Within DFT-r2SCAN, a Ga atom (with a share of the trapped electrons; neighbours O at 1.86, 1.88 and 1.91 Å; nearest metal Ga at 2.43 Å; 3.22 Å from the defect) at an O vacancy holding one H (charge -1; as H on metal; the missing O was bonded to 3 Ga; nearest metals Ga at 1.9 Å, Ga at 2.0 Å, Ga at 2.6 Å, Ga at 3.2 Å and Ga at 3.4 Å) in amorphous In-Ga-O with In:Ga = 1:5 (remark: not checked against measurements; a learned potential made the glass; metals trap two of the electrons, and in HSE06 such forms are almost never as stable as charge +1; without the cell's charged background, about 0.2 eV higher per unit of positive charge; with the core hole its sign may differ) is found to have an initial-state Ga 1s binding-energy shift (relative to its element's mean in the defect-free film) of -0.28 eV and an initial-state Ga 1s binding-energy shift (relative to the same atom without the defect) of -0.38 eV. neutral loss of CF3 on electron ionization of gas-phase C6F12O (giving rearranged CF3CFC(O)CF2CF3⁺ + 2e⁻) (parent molecule: perfluoro(2-methyl-3-pentanone)) was studied in r²SCAN-D4//ωB97X-D3(BJ), where its thermochemical threshold energy at 0 K equals 12.67 eV. Si2Cl6* on Ni/Si-terminated NiSi(111) was studied in rev-vdW-DF2 (remark: this method missed its lab check on binding energies), where its harmonic free energy of adsorption at 10 Pa (200 °C) equals 0.77 eV, its harmonic free energy of adsorption at 10 Pa (300 °C) equals 1.02 eV and its harmonic free energy of adsorption at 10 Pa (400 °C) equals 1.28 eV. Within r²SCAN with HSE06 band edges, P_{Al} in alpha-Al2O3 [R-3c] (remark: such peaks were too low in GaN) is found to have an emission peak if radiative (hole capture at charge 0) of 2.93 eV. The etch reaction AlF3(s) + 2 HNMe2(g) → AlF(NMe2)2(g) + 2 HF(g) of bulk AlF3 [R-3c] was studied in rev-vdW-DF2//r²SCAN+rVV10 (remark: only r2SCAN+rVV10 has a lab check's verdict), where its overall reaction energy per atom removed equals 4.74 eV. Within rev-vdW-DF2, dissociation of adsorbed SiBr2I into SiBr2* and I* on Si-terminated C54 TiSi2(111) (remark: this method missed its lab check) is found to have an activation barrier from the adsorbed reactant of 0.08 eV. the Ge(SiH3)(OH)2-SiH3 + H2O2 reaction in water (Ge–Si bond oxidation, cluster model of SiGe) (1 further explicit water, etchant at 1 mol/L, multistep oxidation) was studied in DLPNO-CCSD(T)/CBS//B3LYP-D4 plus ωB97M-V/SMD solvation (remark: this method missed its lab check; the change with temperature is unreliable; ωB97M-V's barriers for Ge and SiGe are far above those from measured etch rates), where its log10 of the Eyring rate per bond in s⁻¹ (80 °C, 1 mol/L of etchant) equals -4.4. wurtzite Ga0.75Sc0.25N containing 12.5 at.% boron relative to total cations (zero external stress, random alloy modelled by one Ga30Sc12B6N48 SQS) was studied in HSE06 on r²SCAN+rVV10 geometries (remark: this method missed its lab check), where its computed band gap (counting any defect levels) equals 3.11 eV. The reaction O-H* + SiH3(NSi2H6) → O-SiH3* + disilazane on amorphous SiO2 surface with an OH density of 4.1 nm⁻² (cell footprint 1.45 nm²) was studied in r²SCAN+rVV10 (remark: not checked against measurements; one patch of a glass that a learned potential made; the slab has a lower form), where its reaction energy (from the separated reactants to the adsorbed products) equals -1.02 eV, its reaction energy (from the separated reactants to the separated products) equals -0.46 eV and its desorption energy of the gaseous product equals 0.57 eV. Within LAK on r²SCAN geometries, a Ga atom (bonded to 4 O; 3.27 Å from the defect) at an O vacancy (charge +2; the missing O was bonded to 1 In, 1 Ga and 2 Zn; nearest metals In at 2.4 Å, Zn at 2.5 Å, Zn at 2.8 Å, Ga at 3.0 Å and Ga at 3.3 Å) in a-InGaZnO (In:Ga:Zn = 1:3:2) (remark: such values missed their lab check; a learned potential made the glass) is found to have a quadrupole coupling C_Q of ⁷¹Ga of 13.8 MHz. Within optB88-vdW on rev-vdW-DF2 geometries, an ordered monolayer of the thiol C11H24OS (R-SH → RS* + H*, R = 11-hydroxyundecyl, H* on a surface anion) on TiO2 (anatase, (101) surface, no adsorbates) (2.58 × 10¹⁴ molecules/cm², 1 per cell) (remark: not checked against measurements; protons moved, so the layer isn't quite the equation's product) is found to have a reaction energy per molecule (from the uncoated surface and the gas, negative if favourable) of -2.20 eV. An O atom (bonded to 1 Ga and 3 Zn at 1.84 to 2.15 Å) in a-InGaZnO (In:Ga:Zn = 1:1:2) (pristine, quenched model 3) was studied in DFT-r2SCAN (remark: such values missed their lab check; a learned potential made the glass), where its quadrupole coupling C_Q of ¹⁷O equals -4.27 MHz and its field-gradient asymmetry η equals 0.54. a substitutional Al atom in the top layer of Ta(110) was studied in rev-vdW-DF2 (remark: this method missed its lab check on pure metals), where its substitution energy (Al taken from solid Al, Ta returned to solid Ta) equals -0.83 eV and its segregation energy (from the like site 4.6 Å deep, negative if this site is favored) equals -0.51 eV. O migration by the interstitial mechanism in IrAl [Pm-3m] (under 1 bar each of H2O and H2, as if the solution stayed dilute and no compound formed) was studied in r²SCAN + harmonic transition-state theory (remark: not checked against measurements; the real crystal is probably full of vacancies, unlike this ideal one), where its log10 of the permeability in atoms/(m s) (100 °C) equals -28.4, its log10 of the permeability in atoms/(m s) (400 °C) equals -6.7 and its log10 of the permeability in atoms/(m s) (800 °C) equals 3.5. the transition state for diffusion of C into the Ru/Si-terminated CsCl-type RuSi(110) surface (C coverage 1.4 atoms/nm², between the most stable subsurface sites at depths of up to 2.15 Å and 2.15–4.3 Å) was studied in rev-vdW-DF2, where its largest displacement of a host atom equals 0.49 Å and its strain energy of the host lattice equals 1.71 eV. Within LAK on r²SCAN geometries, an In atom (neighbours O at 2.10, 2.15, 2.20, 2.21, 2.21 and 2.31 Å; nearest metal Ga at 2.88 Å; 4.53 Å from the defect) at an O vacancy (charge +1; the missing O was bonded to 2 In and 1 Ga; nearest metals Ga at 1.6 Å, In at 2.5 Å, In at 2.6 Å, Zn at 2.9 Å and Ga at 2.9 Å) in amorphous In-Ga-Zn oxide (In:Ga:Zn = 2:3:1) (remark: a learned potential made the glass; this form is never the stable one in HSE06) is found to have a net s spin on the atom (in its PAW sphere) of 0.002 electrons, a net p spin on the atom (in its PAW sphere) of 0.001 electrons and a net d spin on the atom (in its PAW sphere) of 0.000 electrons. Within DFT-r2SCAN, an O atom (bonded to 2 In and 2 Zn; 2.97 Å from the defect) at an O vacancy (charge 0; the missing O was bonded to 1 In, 1 Ga and 1 Zn; nearest metals Ga at 1.5 Å, Zn at 1.6 Å, In at 2.2 Å, Zn at 3.3 Å and Zn at 3.4 Å) in a-InGaZnO (In:Ga:Zn = 2:1:2) (remark: not checked against measurements; a learned potential made the glass; with the core hole its sign may differ) is found to have an initial-state O 1s binding-energy shift (relative to its element's mean in the defect-free film) of 0.56 eV and an initial-state O 1s binding-energy shift (relative to the same atom without the defect) of 0.23 eV. A C atom (in CH3Al; bonded to 3 H and Al) of reacted AlMe3 (split into CH3Al (on Ru) and 2 × CH3 (on Ru)) on bare Ru(0001) (coverage 0.99 per nm²) was studied in RPBE ΔSCF on r²SCAN+rVV10 geometries (remark: not checked against measurements; other products may be lower), where its core-level C 1s binding-energy shift (relative to C bonded to 3 H and Al in gaseous AlMe3, after adding the adsorbate-free surface's work function) equals -0.98 eV. Within scalar-relativistic r²SCAN, an isolated pair of neutral Ca and Hf atoms (lowest electronic state found, relative to the separate atoms) (remark: not checked against measurements) is found to have an interaction energy (0.3 Å apart) of 8238.4 eV, an interaction energy (0.35 Å apart) of 5489.2 eV, an interaction energy (0.4 Å apart) of 3767.6 eV, an interaction energy (0.45 Å apart) of 2628.8 eV, an interaction energy (0.5 Å apart) of 1875.4 eV and an interaction energy (0.6 Å apart) of 1026.3 eV. Li2PtIn [F-43m] (r2SCAN structure) was studied in LAK, where its mean Fermi velocity equals 10.3 ×10⁵ m/s. Within DFT-r2SCAN, Ge migration by the vacancy mechanism in 4H-SiC [P63mc] (path: the lowest for long-range travel within one plane, on Si's site, paired with a vacancy of Si, charge -2) (remark: a rival form or path lies close; the pair may not be bound; the supercell may bias an open shell's anisotropy; not checked against measurements) is found to have a migration barrier at a hydrostatic volume change of -1.5% of 3.066 eV, a migration barrier at a hydrostatic volume change of +1.5% of 3.105 eV, a migration barrier at -2% biaxial strain in the (001) plane of 3.016 eV, a migration barrier at +2% biaxial strain in the (001) plane of 3.168 eV, a migration barrier at -1% strain under uniaxial stress along [100] in the most favourable orientation of 2.919 eV and a migration barrier at +1% strain under uniaxial stress along [100] in the most favourable orientation of 3.019 eV. A Ga atom (bonded to 4 O; 3.07 Å from the defect) at interstitial H (charge -1; as a hydroxyl; nearest metals In at 2.6 Å, In at 2.6 Å, Ga at 2.7 Å, Ga at 2.8 Å and In at 2.8 Å) in low-density a-InGaZnO4 (ρ = 5.24 g/cm³) was studied in HSE06 on r²SCAN geometries (remark: such values missed their lab check; a learned potential made the glass; metals trap two of the electrons, and in HSE06 such forms are almost never as stable as charge +1), where its quadrupole coupling C_Q of ⁷¹Ga equals 21.7 MHz. gaseous Pt(MeCp)(CH3)3 was studied in PBE0-D3(BJ), where its dipole moment equals 1.99 D, its HOMO energy equals -6.24 eV, its computed HOMO-LUMO gap equals 6.00 eV, its zero-point energy equals 583.8 kJ/mol and its standard entropy at 298 K equals 480 J/(mol K). The reaction Si-O + HF → Si-F + H-O of one molecule with one Si-O bond in amorphous SiOₓ with x = 1.75 (modelled as Si40O70) (at one 1.62 Å bond picked as typical, with the attacked Si bonded to 4 O, and the leaving O to 2 Si at an angle of 125° to the bond) was studied in transition-state theory on r²SCAN+rVV10 (remark: not checked against measurements; the glass is a bond-switching model; may be several orders of magnitude too high; the attacked bond doesn't fully break; no tunnelling or back reaction), where its log10 of the rate constant in s⁻¹ (once the molecule is beside the bond, 25 °C) equals -9.2 and its log10 of the rate per bond in s⁻¹ (in equilibrium with the gas at 1 bar, 25 °C) equals -9.2. YSi2 [P6/mmm] (r2SCAN-relaxed structure) was studied in HSE06 + Boltzmann transport with a constant mean free path (remark: the same calculation in r2SCAN missed its lab check; the lattice has imaginary phonons at 295 K in one or more functionals; the mean Hall coefficient's sign depends on the scattering that is assumed), where its ordinary weak-field Hall coefficient at 295 K (negative if electron-like) (field along a) equals -0.021 ×10⁻¹⁰ m³/C, its ordinary weak-field Hall coefficient at 295 K (negative if electron-like) (field along c) equals 1.03 ×10⁻¹⁰ m³/C and its ordinary weak-field Hall coefficient at 295 K (negative if electron-like) (averaged over directions) equals 0.331 ×10⁻¹⁰ m³/C. the aqueous cleavage of the Si-H bond of Si(OSiH3)3-H (a cluster model of silicon's native oxide) by OH⁻ with N(CH3)4⁺ (3 further explicit waters, etchant at 1 mol/L, its parts already together, associative path) was studied in ωB97M-V/C-PCM//B3LYP-D4 (remark: this method missed its lab check), where its Gibbs energy barrier at 25 °C (largest rise from the reactants or any minimum reached first) equals 57.9 kJ/mol and its log10 of the Eyring rate per bond in s⁻¹ (25 °C, 1 mol/L of preassociated etchant) equals 2.6. Slip by 1/2[110] on (001) in Pt [Fm-3m] was studied in RPBE on r²SCAN geometries (remark: not checked against measurements), where its unstable stacking fault energy (relaxed only along the normal) equals 474 mJ/m². the gas-phase reaction MoOF4 + Si(NH2)3 → MoOF3 + SiF(NH2)3 (second reactant: a molecular model of a K centre, which is a threefold Si with an unpaired electron; surface modeled: silicon nitride) was studied in ωB97X-D3(BJ), where its Hirshfeld charge on the Mo in the first product equals 1.05 e, its Si-F distance (new bond in the second product) equals 1.61 Å, its Si-F Mayer bond order (new bond in the second product) equals 1.09 and its Hirshfeld charge on the Si in the second product equals 0.50 e. Within harmonic transition-state theory on optB88-vdW//rev-vdW-DF2, the loss of one H atom from adsorbed SiH2Cl2 to the Mo(321) surface, leaving SiHCl2* and H* (remark: the same calculation in rev-vdW-DF2 missed its lab check on barriers; it probably has a faster way to split; the saddle is mainly another motion than the bond's breaking; further bonds break past the saddle) is found to have a log10 of the forward rate constant in s⁻¹ (200 °C) of 12.3, a log10 of the forward rate constant in s⁻¹ (300 °C) of 12.4, a log10 of the forward rate constant in s⁻¹ (400 °C) of 12.5, a log10 of the backward rate constant in s⁻¹ (300 °C, per site at unit coverages) of -10.2 and a log10 of the reaction probability per collision from the gas (300 °C) of 0.0. Within r²SCAN on HSE06 geometries, a nearest-neighbor P_{Si}–P_{Si} pair in beta-Si3N4 (charge -1, spin 1/2, about C1 symmetry, nucleus: P with 4 N at 1.54 to 1.70 Å, part of the defect, 4.57 Å from the atom with the most spin) (remark: this charge is never the stable one; the isotropic part lacks core polarization) is found to have an isotropic ³¹P hyperfine coupling a of -0.21 MHz and an axial ³¹P hyperfine coupling b (A∥ = a + 2b) of 0.27 MHz. Within rev-vdW-DF2//r²SCAN+rVV10, the etch step (*Si)2(*SiH)SiF + F2(g) → (*Si)(*SiH)SiF2 + *SiF (F2 breaking the Si-Si back bond) on Si(100)(2×1)-H, one H atop each dimer atom (simulation cell with a 1.18 nm² cross-section parallel to the surface) (remark: not checked against measurements) is found to have a reaction energy (from the separated reactants to the product) of -6.88 eV. Ba_i in amorphous SiO2 (charge q = +2, EF − E_VBM = Eg/2, mean of the per-cell minimum-energy sites) was studied in HSE06 on r²SCAN geometries (remark: not checked against measurements; a learned potential made the glass), where its solution energy (against a free Ba atom) equals -4.98 eV.